DFT results

When wz-AlN with a cation-site Gd concentration of 33.3% ((0001) film, ε_xx = ε_yy = -3%, single SQS cell (Al32Gd16N48)) is calculated with r2SCAN+rVV10 (remark: not checked against measurements), the unit-cell edge length a is 3.249 angstrom and the c lattice parameter is 5.391 angstrom.
When one Co adatom on unsupported graphene with a double vacancy whose 4 dangling bonds are each capped by one H (at the top of the penetration barrier) is calculated with r2SCAN+rVV10, the deformation energy, E_def, of the 2D sheet is 3.11 eV.
When wurtzite Al0.75Sc0.25N with Zn on 2.08% of the cation sites and Si on 2.08% of the cation sites (stress-free, one quasi-random Al34Sc12SiZnN48 cell, single domain) is calculated with GGA-PBEsol (remark: the same calculation in r2SCAN+rVV10 missed its lab check), the piezo coefficient d33 is 16.6 pm/V, the piezo coefficient d31 is -6.2 pm/V, the piezo coefficient d15 is -3.1 pm/V and the thin-film piezoelectric coefficient d33,f along c, substrate-clamped is 9.73 pm/V.
When the gas-phase reaction Ti(NH2)(OMe)3 → Ti(NH2)(OMe)2 + OMe is calculated with a collision-limit estimate on PBE0-D3(BJ) (remark: not checked against measurements), the maximum possible log10 k∞ at 200 °C, k∞ in s⁻¹ is -22.4, the maximum possible log10 k∞ at 300 °C, k∞ in s⁻¹ is -15.2 and the maximum possible log10 k∞ at 400 °C, k∞ in s⁻¹ is -10.1.
We ran B2GP-PLYP-D3(BJ)//ωB97X-D3(BJ) on the gas-phase dissociative electron attachment e⁻ + SiI(NMe2)3 → Si(NMe2)3⁻ + I (remark: not checked against measurements) and found that its thermodynamic threshold (T = 0 K) is 2.68 eV.
We ran RPBE//rev-vdW-DF2 on the reaction Ni(CH2CHCH2)2(g) + Si2H6(g) → NiSi2(s) + CH3CHCH2(g) + CH2CCH2(g) + 3 H2(g) (remark: this method missed its lab check, putting depositions too far uphill) and found that its electronic contribution to the reaction energy is -0.95 eV, its Gibbs free energy of reaction at 200 °C and 1 bar partial pressure of each gas is -2.86 eV, its Gibbs free energy of reaction at 300 °C and 1 bar partial pressure of each gas is -3.22 eV and its Gibbs free energy of reaction at 400 °C and 1 bar partial pressure of each gas is -3.58 eV.
We ran r2SCAN+rVV10 on the reaction [C4H9O3P]H* + MoOCl4 → [C4H9O3P]MoOCl3* + HCl at a full inhibitor layer of butylphosphonic acid (bound by BuPO3H2 → PC4H10O3* + ½ H2; 5.6 per nm²), less one molecule per cell, on clean (100) surface of TiN (1.78 nm² supercell) and found that its Bader charge on the reacting O atom in the transition state is -1.46 e, its Bader charge on the reacting H atom in the transition state is 0.60 e, its Bader charge on the reacting Mo atom in the transition state is 1.82 e and its Bader charge on the reacting Cl atom in the transition state is -0.67 e.
When the pre-reactive complex in the gas-phase insertion reaction of TaBr5 with SiF2 to give Ta(SiBrF2)Br4 (singlet state) is calculated with r2SCAN-D4//ωB97X-D3(BJ) (remark: not checked against measurements), the 298 K enthalpy referenced to the isolated reactants is -43.8 kJ/mol.
We ran HSE on free-standing monolayer 1T-ZrSe2 (remark: such values missed their lab check) and found that its vacuum-referenced valence band maximum is -6.18 eV.
We ran r²SCAN on an In atom (with a share of the trapped electrons; neighbours O at 2.02, 2.14 and 2.19 Å; nearest metal Ga at 2.77 Å; 2.6 Å from the defect) at interstitial H (charge -1; as a hydroxyl; nearest metals In at 2.6 Å, In at 2.6 Å, Zn at 2.7 Å, In at 2.8 Å and In at 2.8 Å) in a-InGaZnO (In:Ga:Zn = 4:1:1) (remark: not checked against measurements; a learned potential made the glass; metals trap two of the electrons, and in HSE06 such forms are almost never as stable as charge +1; without the cell's charged background, about 0.2 eV higher per unit of positive charge; with the core hole its sign may differ) and found that its In 1s BE shift (initial state only) vs. mean In BE of the defect-free film is 0.17 eV and its initial-state In 1s core-level binding energy shift relative to the same atom in the defect-free structure is 0.43 eV.
When a Cl atom (in ClMoO2; bonded to Mo) of the adsorbed product of the step MoO2Cl2 → MoO2Cl* + Cl* on clean (110) surface of tungsten (coverage 0.88 × 10¹⁴ cm⁻²) is calculated with r2SCAN+rVV10 (remark: the product may have lower forms), the length of the Cl–Mo bond is 2.29 angstrom and the vertical offset Δz from the highest non-H atom of the pre-adsorption surface is 3.9 angstrom.
We ran r²SCAN on an O atom (bonded to 2 In and 1 Ga; 2.82 Å from the defect) at an O vacancy holding one H (charge +1; as H on metal; the missing O was bonded to 1 In, 1 Ga and 1 Zn; nearest metals Ga at 1.8 Å, Zn at 2.1 Å, In at 2.4 Å, Zn at 3.0 Å and Ga at 3.5 Å) in InGaZnO4 (amorphous) (remark: such values missed their lab check; a learned potential made the glass; includes a lasting rearrangement of the glass) and found that its C_Q(¹⁷O) is 4.69 MHz and its η_Q is 0.39.
We ran r2SCAN+rVV10 on Hf0.5Zr0.5O2 in the antipolar Pbca structure with a cation-site Ti doping level of 18.8% (fully relaxed, single Hf13Zr13Ti6O64 SQS) and found that its average volume per cation is 32.22 Å3.
We ran RPBE//rev-vdW-DF2 on the reaction CFO* → CF* + O* on Rh(211) and found that its reaction barrier measured from the adsorbed reactant is 1.64 eV.
When the removal of one surface atom as SiI(g) on Si(111) with top-site H termination (one H per top Si atom) and 2.6 I per nm² substituted for H (1.15 nm² surface cell) is calculated with r2SCAN+rVV10 (remark: not checked against measurements; an upper bound), the removal energy at the easiest site found, with any ligands taken from the surface is 6.48 eV.
We ran r²SCAN on a freestanding 1.71 nm (0001) film of hexagonal Ru (ruthenium) (P6_3/mmc) (8 atomic planes, ordered array of 7.9 F adatoms per nm² on the upper surface) and found that its relaxed interlayer distance between layers 1 and 2 from the top is 2.032 angstrom, its relaxed interlayer distance between layers 2 and 3 from the top is 2.153 angstrom and its relaxed interlayer distance between layers 3 and 4 from the top is 2.146 angstrom.
When an isolated pair of neutral Y and Os atoms (lowest electronic state found, relative to the separate atoms) is calculated with scalar-relativistic MP2 (remark: not checked against measurements; lacks spin-orbit coupling, which matters here), the interaction potential at an internuclear distance of 1.1 Å is 135.3 eV, the interaction potential at an internuclear distance of 1.2 Å is 81.21 eV, the interaction potential at an internuclear distance of 1.3 Å is 47.46 eV and the interaction potential at an internuclear distance of 1.4 Å is 26.23 eV.
We ran rev-vdW-DF2 on adsorbed CH3 on the Ni-terminated (100) surface of δ-Ni2Si (axis setting b < a < c) (surface cell area 1.05 nm²) (remark: not checked against measurements) and found that its average adsorption energy per adsorbate at a coverage of 9.6 nm⁻² (negative if bound) is -1.77 eV.
We ran optB88-vdW//rev-vdW-DF2 on *Al(CH3)2I → *Al(CH3)2 + *I on Al3Ta(110) (Al-terminated) (remark: this method puts whole depositions too far uphill) and found that its reaction energy at infinite separation of the adsorbed species is 0.23 eV.
We ran transition-state theory on r2SCAN+rVV10 on the reaction Mo(cht)(CO)3 → Mo(cht)(CO)2* + CO (Mo(cht)(CO)3 = tricarbonyl(cycloheptatriene)molybdenum) at a full inhibitor layer of bis(dimethylamino)dimethylsilane (bound by SiMe2(NMe2)2 + H* → SiC4H12N* + C2H7N; 2.1 per nm²) on OH-terminated amorphous SiO2 (4.1 OH nm⁻²) (cell footprint 1.45 nm², gas pressure set to 10 Pa) (remark: not checked against measurements; an unconfirmed saddle; one patch of a glass that a learned potential made; other bonds change too; the slab has a lower form; with estimated vibrations) and found that its common logarithm of the net per-site reaction rate in s⁻¹ at 150 °C, competition from other reactions ignored is -19.4, its common logarithm of the net per-site reaction rate in s⁻¹ at 250 °C, competition from other reactions ignored is -15.9 and its common logarithm of the net per-site reaction rate in s⁻¹ at 350 °C, competition from other reactions ignored is -13.5.
When a Zn atom (bonded to 5 O; 3.38 Å from the defect) at interstitial H (charge -1; as H on metal; nearest metals Ga at 1.6 Å, Zn at 2.0 Å, Ga at 2.6 Å, Ga at 2.9 Å and Ga at 3.0 Å) in a-InGaZnO (In:Ga:Zn = 1:3:2) is calculated with HSE06 on r2SCAN geometries (remark: such values missed their lab check; a learned potential made the glass; usually not the lowest form at this charge), the ⁶⁷Zn quadrupolar coupling constant C_Q is 28.3 MHz.
We ran HSE06 on r2SCAN geometries on a Zn atom (bonded to 4 O; to 5 O without the defect; 3.23 Å from the defect) at an O vacancy holding one H (charge +1; as H on metal; the missing O was bonded to 3 In and 1 Zn; nearest metals In at 2.0 Å, In at 2.3 Å, In at 2.5 Å, Zn at 2.6 Å and Zn at 2.6 Å) in amorphous In-Zn-O with In:Zn = 1:1 (remark: such values missed their lab check; a learned potential made the glass) and found that its ⁶⁷Zn quadrupolar coupling constant C_Q is -22.0 MHz.
When the reaction MoO2I* → MoOI* + O* on Mo(321) is calculated with harmonic transition-state theory on rev-vdW-DF2 (remark: this method missed its lab check on barriers), the decadic logarithm of the forward rate coefficient in s⁻¹ at 200 °C is 11.4, the decadic logarithm of the forward rate coefficient in s⁻¹ at 300 °C is 11.7, the decadic logarithm of the forward rate coefficient in s⁻¹ at 400 °C is 11.9 and the log10 of the backward rate constant in site⁻¹ s⁻¹ at 300 °C and unit coverages is 4.6.
When the third transition state in the aqueous cleavage of the Hf-O bond of Hf(OH)3-OY(OH)2(H2O) (a cluster model of doped or mixed HfO2) by HF with H3O⁺ (3 further explicit waters, etchant at 1 mol/L, its parts already together, a path on which the metal first binds the new group; at this point: Hf-O breaks) is calculated with B3LYP-D4/C-PCM, the Hf–O(leaving group) distance is 3.352 angstrom and the magnitude of the imaginary wavenumber is 51 cm-1.